First-principles data

formula; symmetry; theory; largest sphere-integrated spin magnetisation [Bohr magnetons]
In4CuCoSc2; #38; DFT (r2SCAN); 0.81
GaCoY2; #123; DFT (r2SCAN); 1.59